Calculated properties

Task: estimate the r²SCAN result for Mg₂₆FeO₂₇(110) surface [Fm-3m].
Answer: surface energy 1.09 J/m²

Task: estimate the HSE06 result for sodium lutetium sulfide [R-3m].
Answer: theoretical least direct gap 4.35 eV, density 4.98 g/cm³ and energy above competing phases -166 meV/atom

Q: What does the study of a defect (r2SCAN, against HSE06's band edges, with one trapped carrier's self-interaction removed) give for an Y_Zr center in Zr₂ON₂ [C2/m]?
A: The defect's formation energy in mid-gap, under the growth that favours it is 1.22 eV.

Task: estimate the the study of a defect (r2SCAN, against HSE06's band edges, with one trapped carrier's self-interaction removed) result for a Hᵢ center in indium phosphide.
Answer: defect's formation energy in mid-gap, under the growth that favours it 1.69 eV

Q: What does r2SCAN+rVV10 give for inverse perovskite La₃InO(110) surface?
A: The surface energy is 1.29 J/m².

Task: estimate the r2SCAN+rVV10 result for ZrAu₂Zn(211) surface [Fm-3m].
Answer: surface energy 1.73 J/m²

Q: What does r2SCAN+rVV10 give for Ba₂AgO₂Cl [R-3m]?
A: The formation energy is -2.28 eV per atom.

Task: estimate the r2SCAN+rVV10 result for Mo₂OsB₂(110) surface [Pnnm].
Answer: work function 4.77 eV

Task: estimate the r2SCAN+rVV10 result for beryllium diboride [Cmcm].
Answer: net magnetic moment 0.00 μB per atom

Task: estimate the r²SCAN result for LaMg₂Ge₂(110) surface [P4/mmm].
Answer: surface energy 1.00 J/m²

Task: estimate the the study of a defect in HSE06 (on r2SCAN's structures) result for a Nb_Ga center in beta-gallium oxide [C2/m].
Answer: defect's deepest level by HSE06, from the nearer band edge 1.39 eV

Task: estimate the r²SCAN result for ThMg₂Si₂ [P4/mmm].
Answer: formation energy -0.45 eV per atom